Within DFT (PBEsol), randomly placed Mg atoms on Ru sites in RuAl (Pm-3m) (6.1 per 100 lattice sites, or 12% of the Ru sites) is found to have a density of 7.26 g/cm³ and a volume change from the perfect crystal with as many sites (uncertain by 0.5 points or more) of 2.9 %.